Computed values

Within r2SCAN, Ag2Al6As3PTe4 (space group #42) is found to have a mean electron effective mass of 0.39 electron masses.
Hf3NbCN2 (space group I4mm) was studied in r2SCAN, where its formation energy equals -1.27 eV per atom.
Within PBEsol, RbTl4AgO2S (space group P4/mmm) is found to have a volume of 27.7 Å³ per atom.
Within HSE06, a neutral C interstitial in RuPt12Pd3 (space group P4/mmm) (32-atom cell) is found to have a density of states within about 0.4 eV of the Fermi level of 1.061 states/eV per atom.
The (010) surface of In2GaAlSe6 (space group C2/c) (8.2 Å film) was studied in GW (G0W0@r2SCAN), where its calculated smallest direct gap equals 2.135 eV.
Within PBEsol, a neutral missing Al atom in Pt8PdAl2 (space group #2) (33-atom cell) is found to have a density of states within about 0.4 eV of the Fermi level of 0.818 states/eV per atom.
A neutral S vacancy (site 5 of 6) in CdZn5S6 (space group Cm) (24-atom cell, from the pure elements) was studied in MACE-MPA-0 (machine-learned potential), where its formation energy equals 3.21 eV.
Within HLE17, the (11-20) surface of ScBN2 (space group P3m1) (9.1 Å film) is found to have an ionization potential of 3.46 eV.
Within PET-OMat-S+D3(BJ) (machine-learned potential), AsSeCl (space group #12) is found to have a shear modulus (Hill average) of 9.96 GPa, a Young's modulus (Hill average) of 26.17 GPa and a Poisson's ratio (Hill average) of 0.314.
Hf replacing Zr (15-fold site) in Zr3IrN (space group #63) (1 in 18) was studied in r2SCAN, where its lattice constant a equals 3.314 Å, its lattice constant b equals 11.52 Å, its lattice constant c equals 8.859 Å, its mean distance from the doped site to its 2 nearest neighbours equals 2.266 Å and its change in volume per atom equals -0.219 %.
Within r2SCAN, HfZrS3 (space group C2/m) is found to have a volume of 20.1 Å³ per atom.
A neutral In vacancy (6-fold site) in AuAg4In7 (space group Amm2) (24-atom cell) was studied in rev-vdW-DF2, where its density of states within about 0.4 eV of the Fermi level equals 0.375 states/eV per atom.
Within N12, ZrNiZn3 (space group #11) is found to have a density of states within about 0.2 eV of the Fermi level of 0.605 states/eV per atom.
A neutral missing Ir atom (next to 8 Ir and 4 Ni) in RuIr6Ni (space group #123) (32-atom cell) was studied in r2SCAN, where its density of states within about 0.4 eV of the Fermi level equals 1.094 states/eV per atom.
Within PBEsol, the (100) face of YSc2N3 (space group #129) (9.8 Å film) is found to have a calculated smallest direct gap of 0.597 eV.
Ba2SrZr2PbO9 (space group P-3m1) was studied in HSE06 (remark: doubtful: the cell and its end members may not have kept one structure), where its energy of mixing from Ba3Zr2PbO9 and Sr3Zr2PbO9 in the P-3m1 structure equals 0.086 meV/atom.